Simulation summary

In2 Na2 S3 Se1 in C2, no. 5 was studied in HSE06 hybrid DFT, where its average distance from the Na site to its 4 nearest neighbors equals 2.807 Å.